| Formula | Space group | Functional | Nearest neighbours (Pd–Cu) [Å] | Nearest neighbours (Sc–Pd) [Å] |
|---|---|---|---|---|
| cubic ScPd$_{6}$Cu | Fm$\bar{3}$m | r²SCAN | 2.77 | 2.77 |